First-principles data

2H-MoTe2 (P63/mmc) substitutionally doped with niobium to 4.1×10²⁰ cm⁻³ (3.12% of the molybdenum sites), layered bulk, neutral dopants in a periodic supercell, undoped r2SCAN+rVV10 lattice parameters, without SOC by r²SCAN on r²SCAN+rVV10 geometries (remark: not checked against measurements) => Fermi level below the valence band edge (undoped host with as many holes in rigid bands) 0.121 eV, density of states at the Fermi level (undoped host with as many holes in rigid bands) 7.3e+21 per eV per cm³
heavily boron-doped 4H-SiC (P6_3mc) with 1.56% silicon-site substitution (7.6×10²⁰ cm⁻³), neutral impurity under periodic boundary conditions, hexagonal-layer site surrounded by 4 C, site-symmetry group 3m, cell held at the undoped r2SCAN lattice, without spin-orbit coupling by HSE06 on r²SCAN geometries (remark: not checked against measurements; another form is close in energy, and other methods may prefer it) => Fermi level below the valence band edge 0.141 eV, Fermi level below the conduction band edge 3.198 eV